Calculated properties

We ran RPBE//rev-vdW-DF2 on Ti(CH3CH(CH3)O)4 adsorbed on Si-terminated C54-TiSi2(111) precovered with 7.7 Cl per nm² (1.82 nm² cell) (remark: the same calculation in rev-vdW-DF2 missed its lab check on clean surfaces; the surface itself rearranges; an adsorbed state may be short-lived; may include a further rebuilding of the surface; the clean surface was searched harder than the layer; it binds differently on the clean surface) and found that its change in adsorption energy relative to the clean surface (positive = weaker binding) is 0.04 eV.